Simulation summary

We ran optB88-vdW//r2SCAN+rVV10 on the reaction MoO2Cl2 → MoOCl2* + O* at a full inhibitor layer of acetylacetone (enol) (bound by Hacac → C5H7O2* + ½ H2; 2.7 per nm²), less one molecule per cell, on clean Co(0001) surface (1.47 nm² supercell) (remark: not checked against measurements) and found that its E(adsorbed products) − E(separated reactants) is -1.55 eV.

We ran r2SCAN+rVV10 on the etch step (*O)3Si(CH3) + HF(g) + H2O(g) → (*O)3SiF + CH4(g) + H2O(g) (HF replacing CH3, with H2O as the proton's relay) on amorphous SiO2 with 4.1 Si-CH3 per nm² (at a site where one Si atom starts bonded to O at 1.62, O at 1.64, O at 1.67, C at 1.85 Å, 1.45 nm² cell) (remark: not checked against measurements; may include the release of crowding strain; one patch of a glass that a learned potential made; one site of one small amorphous model) and found that its ΔE_rxn (separated reactants → separated products) is -1.73 eV, its energy of the adsorbed products relative to the separated reactants, before desorption is -2.11 eV and its combined desorption energy of the two gas-phase products is 0.38 eV.

When the reaction CHCHCHCH* → CHCHCHC* + H* on Si-terminated C54-TiSi2(111) is calculated with r2SCAN+rVV10//rev-vdW-DF2 (remark: not checked against measurements; the surface itself rearranges), the reaction energy relative to isolated adsorbed species, without coadsorbate interactions is 0.14 eV.

When CH2NH2* → CH2NH* + H* on the Al-terminated Al3Ta(110) surface is calculated with RPBE//rev-vdW-DF2 (remark: not checked against measurements), the reaction energy relative to isolated adsorbed species, without coadsorbate interactions is 0.86 eV.

We ran optB88-vdW//rev-vdW-DF2 on the reaction Me-amd* → CH3CNCH3* + CH3N* on Ru/Si-terminated CsCl-type RuSi(110) (Me-amd: N,N'-dimethylacetamidinate) (remark: not checked against measurements) and found that its reaction energy relative to isolated adsorbed species, without coadsorbate interactions is -0.03 eV.

We ran RPBE//r2SCAN+rVV10 on the reaction H* + H* → H2(g) (recombinative desorption) at an adatom and the nearest rest atom (Ge-H and Ge-H) on otherwise clean silicon(111)-2×2 with adatoms (1.54 nm² surface cell) (remark: not checked against measurements) and found that its reaction energy including product desorption is 0.45 eV and its reaction energy ΔE before by-product desorption, products adsorbed is 0.99 eV.

When the reaction CH3CO* → CH3* + CO* on Ru(0001) precovered with 13.8 O per nm² (1.02 nm² cell) is calculated with optB88-vdW//rev-vdW-DF2 (remark: not checked against measurements), the reaction energy relative to isolated adsorbed species, without coadsorbate interactions is 0.54 eV.

When the decomposition of HfHN* to HfN* and H* on the Hf/N-terminated (100) surface of HfN is calculated with optB88-vdW//rev-vdW-DF2 (remark: this method puts whole depositions too far uphill; the program warned about an electronic state), the reaction energy relative to isolated adsorbed species, without coadsorbate interactions is 0.44 eV.